Simulation summary

crystal & symmetry & functional & theoretical band gap E_g [eV] \\
\hline
Ni12Pt3Al & P4/mmm, #123 & r²SCAN & 0.00 \\